First-principles data

Compound, Case, Theory, Remark, Energy to remove a neutral SiF fragment to infinity without any relaxation [eV]
initially clean Si(100)-p(2×2) (asymmetric dimers) with 0.8 HF/nm² added, "recoil ejection of SiF from the surface, whole SiF group kicked along the outward surface normal, 3 Si–Si bonds to the surface, group's Si atom 1.49 Å below the topmost atom, 1.18 nm² cell, 0 K", HSE06 on r²SCAN geometries, the same calculation in r2SCAN missed its lab check on differences between elements' cohesive energies, 6.38